{"formula": "ReS₂Se₂V", "case": "two-dimensional (2D) nanosheet, +1% uniaxial strain in its plane, at right angles to a shortest lattice vector, other dimensions held", "xc": "r2SCAN", "remark": "doubtful", "electron affinity [eV]": 4.47}